r2SCAN+rVV10 run on InMoO4 (P2/c) finished: volume per atom = 11.7 Å³ per atom
the study of adsorption in HSE06 (starting from r2SCAN's structures) run on Rh4AlSi3 (10-11) (R3) (remark: on one of two sides that nearly tie) finished: sulfur adsorption energy calculated with the HSE06 hybrid functional = -0.937 eV, hydrogen adsorption energy minus sulfur adsorption energy with the HSE06 hybrid functional = 0.83 eV
r²SCAN run on Sc2Rh3Ga (P-3m1) finished: calculated density = 8.44 g cm⁻³, energy relative to competing phases = 15 meV atom⁻¹, crystal binding energy relative to isolated atoms = 5.57 eV atom⁻¹, Fermi-level density of states = 0.15 per eV per atom
r2SCAN+rVV10 run on Ba4SiAs4 (P-43n) finished: ΔEf = -1.24 eV atom⁻¹
r²SCAN run on Ca2GeS4 (Pnma) finished: volume per atom = 25.4 Å³ per atom
r²SCAN run on V2TcOs (Fm-3m) finished: net spin moment = 0.15 μB/atom
r²SCAN run on Ti7TaN8 (1 0 0) (Fm-3m) (remark: on the Ti3TaN4 side of (100), O next to Ta, H to N and Ta) finished: r2SCAN activation energy for dissociation of adsorbed H2O = 0.34 eV, r2SCAN TS energy for H2O dissociation relative to the gas-phase molecule and clean surface = -0.357 eV
r2SCAN+rVV10 run on Ge3Te2Se (P3m1) finished: volume per atom = 25.7 Å³ per atom
r2SCAN+rVV10 run on Cu2MoO4 (Fddd) finished: ΔEf = -1.36 eV atom⁻¹
r²SCAN run on BaGaN (P4/nmm) finished: volume per atom = 22.1 Å³ per atom
r²SCAN run on ZrPd2Si2 (1 0 3) (I4/mmm) finished: specific surface energy = 1.45 J/m^2
derived from HSE06, and from the study of self-trapping (r2SCAN+rVV10, with the carrier's self-interaction removed), with any spin-orbit correction run on Tl3(CO3)F (P63/m) finished: calculated band gap (including any spin-orbit correction) minus the self-trapped hole level depth = 1.28 eV
r2SCAN+rVV10 run on Ca2Mg2P3 (C2/m) finished: volume per atom = 21.6 Å³ per atom
r2SCAN+rVV10 run on Sc3MoN4 (P2/c) finished: calculated density = 5.50 g cm⁻³, energy relative to competing phases = -10 meV atom⁻¹, crystal binding energy relative to isolated atoms = 6.58 eV atom⁻¹
r2SCAN+rVV10 run on Lu2OsIn (P4/mmm) finished: net spin moment = 0.00 μB/atom
r²SCAN run on ordered Mg1.5Hg0.5Rh (P4/mmm) finished: calculated density = 8.14 g cm⁻³, energy relative to competing phases = 12 meV atom⁻¹, crystal binding energy relative to isolated atoms = 3.17 eV atom⁻¹, Fermi-level density of states = 0.30 per eV per atom